A-type La2O3, Fe substitutional on La, charge +3, spin 2, about C1 symmetry, nucleus: O with 1 Fe at 1.73 Å and 3 La at 2.65 to 2.79 Å, 1.73 Å from the atom with the most spin by DD-PBE0 on HSE06 geometries (remark: this charge is never the stable one; a lower, rearranged state exists; the sign means little, as η is near 1) => ¹⁷O quadrupole coupling constant -2.11 MHz
ZnO, Ag–Li complex (Ag_Zn–Li_i), charge 0, Cs symmetry, local vibrational mode: the highest of 6 by HSE06 at r2SCAN's lattice (remark: its lab check passed, but had no case like this) => mode frequency (harmonic) 724 1/cm
one W atom adsorbed on two Mo monolayers grown pseudomorphically on Ru(0001) by RPBE (remark: not checked against measurements; the adatom is partly embedded, or the surface buckles under it; the added element's arrangement is assumed) => E_a for hopping along the fast-diffusion direction 0.394 eV, hopping diffusion barrier E_hop along the next-easiest direction after the easiest 0.397 eV
F-terminated β-Ga2O3(010) (11.6 F/nm²), ligand transfer F* + SiHCl(CH3)2 → Cl* + SiHF(CH3)2, which hands Cl to a top Ga atom (originally bonded to 3 F and 2 O), 1.37 nm² slab cell by rev-vdW-DF2//r2SCAN+rVV10 (remark: not checked against measurements; the ligand ends on another atom; the surface is metastable, as it has a lower form) => reaction energy from the most stable bound state found to the separated products 0.92 eV
Ir (Fm-3m, no. 225), randomly distributed Mo_Ir substitutional defects, 12.0 defects per 100 lattice sites, static lattice, directionally averaged by r2SCAN + Kubo-Greenwood on PBEsol geometries (remark: spin-orbit coupling, which is left out, would probably raise it) => residual electrical resistivity 22.3 μΩ cm, residual resistivity per unit defect concentration 1.9 μΩ cm per % of sites
otherwise bare GaN(11-20), reaction N2H4(g) + C2H5* → N2H3* + C2H6(g) (exchange with a surface group; the molecule's H atom bonds to the surface group's C atom, and the rest of the molecule stays on the surface) at a surface Ga atom, H adsorbed on a neighbouring N atom, 1.14 nm² slab cell by r2SCAN+rVV10 (remark: not checked against measurements) => adsorption energy of the reactant before it reacts (negative values mean binding) -2.12 eV, energy change on going from the separated reactants to the separated products -0.60 eV, energy of reaction from isolated reactants to isolated products, at the best site identified -1.28 eV, energy of reaction from isolated reactants to adsorbed products, before any product desorbs -1.01 eV, desorption energy of the gaseous product 0.41 eV
gas-phase protolysis Cu(P(CH3)3)Cp + HCl → Cu(P(CH3)3)Cl + CpH by transition-state theory with Eckart tunneling on r2SCAN-D4//ωB97X-D3(BJ) (remark: the same calculation in ωB97M-V missed its lab check on rates) => common logarithm of the high-pressure limiting rate coefficient in cm³ molecule⁻¹ s⁻¹ at 100 °C -13.3, common logarithm of the high-pressure limiting rate coefficient in cm³ molecule⁻¹ s⁻¹ at 200 °C -13.4, common logarithm of the high-pressure limiting rate coefficient in cm³ molecule⁻¹ s⁻¹ at 300 °C -13.4, common logarithm of the high-pressure limiting rate coefficient in cm³ molecule⁻¹ s⁻¹ at 400 °C -13.4
monoclinic ZrO2 (P21/c), Al on Zr's site next to N on O's site, charge +3, spin 1/2, on the O site with 3 Zr at a mean 2.09 Å, about C1 symmetry, nucleus: Zr with 7 O at 2.07 to 2.31 Å, 3.23 Å from the atom with the most spin by r2SCAN on HSE06 geometries => e²qQ/h (⁹¹Zr) -44.2 MHz, Voronoi spin population of the atom 0.013 electrons
VC (Fm-3m), interstitial O, most stable site, O takes a site of C and pushes that atom out, O next to 6 V and 1 C, host C displaced off the lattice sites, O taken from O2 gas by r²SCAN (remark: not checked against measurements; run without spin, though r2SCAN would give the crystal moments) => heat of solution without zero-point correction 0.23 eV, ZPE-corrected solution energy 0.24 eV
AlN, Hf–vacancy complex (Hf_Al–v_N), μ_tot(q = -1) = 1 μB, μ_tot(q = -2) = 0 μB by HSE06 => ΔQ (-1/-2) 1.24 amu^½ Å, ΔR_max between charge states -1 and -2 0.10 Å
V_N–2F complex near the interface of Si3N4 on the polar GaN faces, interface 1 (Si3N4 on Ga-polar GaN(0001)), 1.4 Å into the GaN by HSE06 (remark: one site in one model; the defect moves or rebonds away from this site) => net spin moment, q = -1 0.00 Bohr magnetons
GaP, S–vacancy complex (S_P–v_Ga), charge -1, spin 1/2, about Cs symmetry, nucleus: P with 4 Ga at 2.36 to 2.41 Å, 3.98 Å from the atom with the most spin, mean of 2 alike by HSE06 (remark: the isotropic part lacks core polarization) => ³¹P HFC A_xx (principal value of smallest magnitude) 18.5 MHz, ³¹P hyperfine parameter A_yy (principal value of intermediate magnitude) 19.4 MHz, ³¹P principal hyperfine coupling constant (largest in magnitude) 63.6 MHz
zircon-type HfSiO4, F–Y complex (F_O–Y_Hf), charge +1, spin 1/2, about Cs symmetry, nucleus: F with 1 Si at 1.66 Å, 1 Y at 2.30 Å and 1 Hf at 2.51 Å, part of the defect, 4.33 Å from the atom with the most spin by HSE06 (remark: in a test radical the isotropic part was over 25% off the all-electron value) => ¹⁹F hyperfine A-tensor eigenvalue with the smallest absolute value 1.11 MHz, ¹⁹F principal hyperfine coupling constant (intermediate in magnitude) -1.19 MHz, ¹⁹F principal hyperfine coupling constant (largest in magnitude) -1.34 MHz, core-polarization contribution to the isotropic ¹⁹F hyperfine constant 0.08 MHz
substitutional Bi on the Zr site in amorphous Ru50Zr50, averaged over sites by r²SCAN (remark: not checked against measurements; a learned potential made the glass; only 1 site gave a value) => substitutional defect formation energy (bulk Bi and bulk Zr reservoirs) 1.47 eV
Si(111), with one CH3 on each top Si atom, one impact of a neutral 25 eV Ar atom, incident along the normal, on a line that passes 1.03 Å from H 2.3 Å above the top and 1.30 Å from H 2.3 Å above the top, slab at 0 K by r2SCAN molecular dynamics (remark: one trajectory, not a mean) => max. Ar depth relative to the highest host atom (positive below, negative above) 2.28 Å, minimum over time of the distance from the projectile to the nearest C atom 2.16 Å, minimum over time of the distance from the projectile to the nearest H atom 1.64 Å, minimum over time of the distance from the projectile to the nearest Si atom 1.97 Å, maximum Si recoil energy in the slab 1.26 eV, maximum C recoil energy in the slab 2.39 eV
As2Se3 (C2/m, no. 12), Bi substitutional on Se, at the 4i position with 3 As nearest neighbours at 2.58 Å on average by r2SCAN+rVV10 with HSE06 band edges (remark: a charge may not be stable; this method missed its lab check) => most positive thermodynamically stable charge state 3 e
Ni2Al3 (P-3m1, no. 164), Pt substitutional on Al, lowest-energy inequivalent site by PBEsol on r2SCAN geometries (remark: not checked against measurements) => heat of solution of platinum (references: bulk Pt and bulk Al) 0.49 eV
SiO2 on the polar faces of 4H-SiC, Si atom (bonded to 3 O at 1.60 to 1.65 Å and 1 Cl at 2.01 Å; bonded to the added Cl; 4.6 Å into the amorphous SiO2 from the interface at the Si face (0001) of 4H-SiC) at a Si dangling bond (backed by three O) with added Cl (charge 0; 5.0 Å into the amorphous SiO2 from the interface at the Si face (0001) of 4H-SiC) in a stack by HSE06 ΔSCF (remark: atoms' shifts narrowly missed their lab check; one small model of the interface; the frozen core made Si's shifts 12% too large in test molecules; includes this model's interface dipole) => Si 2p core-level shift relative to the mean binding energy inside defect-free 4H-SiC 2.50 eV
bare TiN(100), ordered monolayer of the thiol C6HF5S (R-SH → RS* + ½ H2, R = pentafluorophenyl), 3.2 molecules per nm², 2 per cell by r2SCAN+rVV10 on rev-vdW-DF2 geometries (remark: this kind of calculation missed its lab check; such changes were mostly too negative) => change in work function after coating (Δφ) 2.38 eV
formation of MoH(CH3O)Br4 from MoBr4 and CH3OH by gas-phase oxidative addition by r2SCAN-D4//ωB97X-D3(BJ) (remark: the same calculation in ωB97M-V missed its lab check on transition metals' reaction enthalpies) => enthalpy of reaction at 298 K 69.6 kJ/mol
ferroelectric orthorhombic HfO2, Sr–Sr complex (Sr_Hf–Sr_Hf), charge -1, spin 1/2, about C1 symmetry, nucleus: Hf with 7 O at 2.04 to 2.22 Å, 2.1 Å from the atom with the most spin by DD-PBE0 on HSE06 geometries (remark: the electron may be partly the host's own) => Voronoi spin population of the atom -0.011 electrons
Si2N2O (Cmc21, no. 36), F–O complex (F_O–O_N), charge +1, spin 1/2, about C1 symmetry, nucleus: O with 3 Si at 1.72 to 1.86 Å, part of the defect, 1.86 Å from the atom with the most spin by PBEsol on HSE06 geometries (remark: this charge is never the stable one) => ¹⁷O A_iso -168 MHz, ¹⁷O dipolar hyperfine coupling T (A∥ = a_iso + 2T) -12.7 MHz, ¹⁷O quadrupole coupling constant 5.66 MHz, Voronoi spin population of the atom 0.108 electrons
β-Si3N4(10-10) with 4.5 × 10¹⁴ NH2/cm² and 4.5 × 10¹⁴ NH/cm², etch step (*N)3SiF + HF(g) → (*N)2SiF2 + *NH (HF breaking the Si-N back bond), A_cell = 1.32 nm² by r2SCAN+rVV10 => product Si-F bond length (new bond) 1.61 Å, product N-H bond length (new bond) 1.02 Å
a CuInP2S6-type monolayer of CuGaP2Se6 in its polar form, the polar form is taken with its dipole pointing up, in an applied vertical field D/ε0, positive upward, atoms held fixed by HSE06 on r2SCAN+rVV10 geometries (remark: not checked against measurements) => clamped-ion out-of-plane polarizability per unit area over ε_0 (derivative of the potential step with respect to the field) 5.40 Å